r²SCAN+rVV10 predicts that rhombohedral Nb2TaIn2S6 (No. 155) has a mean In Bader volume of 28.6 Å³, a mean Ta Bader volume of 13.0 Å³, a mean Nb Bader volume of 13.1 Å³ and a mean S Bader volume of 23.0 Å³. r2SCAN meta-GGA predicts that tetragonal RhPd2Sb (No. 123) has a mean Pd Bader volume of 15.4 Å³, a mean Rh Bader volume of 15.8 Å³ and a mean Sb Bader volume of 16.5 Å³. r2SCAN meta-GGA predicts that orthorhombic Sn6Pd6Ca (No. 71) has a mean Ca Bader volume of 13.9 Å³, a mean Pd Bader volume of 18.5 Å³ and a mean Sn Bader volume of 21.2 Å³. r2SCAN meta-GGA predicts that ThAu2In (Fm-3m) has a mean Th Bader volume of 21.1 Å³, a mean Au Bader volume of 24.8 Å³ and a mean In Bader volume of 20.5 Å³. r2SCAN meta-GGA predicts that trigonal Zn6IrSr2 (No. 164) has a mean Sr Bader volume of 18.2 Å³, a mean Ir Bader volume of 27.3 Å³ and a mean Zn Bader volume of 18.6 Å³. r2SCAN meta-GGA gives rhombohedral ScY12C7 (No. 148) a mean Y Bader volume of 22.9 Å³, a mean Sc Bader volume of 10.7 Å³ and a mean C Bader volume of 21.2 Å³. r2SCAN meta-GGA gives Cu6GaGe (P-6m2) a mean Cu Bader volume of 11.7 Å³, a mean Ga Bader volume of 13.0 Å³ and a mean Ge Bader volume of 14.8 Å³. r²SCAN+U gives tetragonal VZrCrO6 (No. 102) a mean Cr Bader volume of 7.7 Å³, a mean Zr Bader volume of 10.0 Å³, a mean V Bader volume of 6.2 Å³ and a mean O Bader volume of 12.2 Å³. r²SCAN+U predicts that trigonal Nb6Mn3O11 (No. 164) has a mean Mn Bader volume of 11.4 Å³, a mean Nb Bader volume of 11.9 Å³ and a mean O Bader volume of 12.7 Å³. r2SCAN meta-GGA gives Ag6AuSn (Pmm2) a mean Ag Bader volume of 17.3 Å³, a mean Au Bader volume of 20.5 Å³ and a mean Sn Bader volume of 19.9 Å³. r²SCAN+rVV10 predicts that triclinic C30H28N2NiS4 (No. 2) has a mean N Bader volume of 10.7 Å³, a mean H Bader volume of 6.6 Å³, a mean Ni Bader volume of 12.3 Å³, a mean C Bader volume of 10.7 Å³ and a mean S Bader volume of 28.1 Å³. r2SCAN meta-GGA predicts that tetragonal TiZrSe (No. 129) has a mean Zr Bader volume of 18.5 Å³, a mean Ti Bader volume of 16.0 Å³ and a mean Se Bader volume of 25.3 Å³. r²SCAN+rVV10 predicts that Ba2MnPuS5 (Cmc21) has a mean Ba Bader volume of 26.0 Å³, a mean Mn Bader volume of 13.3 Å³, a mean Pu Bader volume of 19.0 Å³ and a mean S Bader volume of 30.0 Å³. r²SCAN+rVV10 gives C13H14N2O3S (P-1) a mean C Bader volume of 9.2 Å³, a mean H Bader volume of 5.5 Å³, a mean O Bader volume of 15.4 Å³, a mean N Bader volume of 12.8 Å³ and a mean S Bader volume of 31.0 Å³. r2SCAN meta-GGA gives monoclinic Co2Mg3La3 (No. 12) a mean La Bader volume of 29.2 Å³, a mean Mg Bader volume of 21.3 Å³ and a mean Co Bader volume of 26.2 Å³. r2SCAN meta-GGA gives monoclinic SnIn2Rb2O6 (No. 12) a mean Rb Bader volume of 23.9 Å³, a mean In Bader volume of 12.2 Å³, a mean Sn Bader volume of 10.4 Å³ and a mean O Bader volume of 15.4 Å³.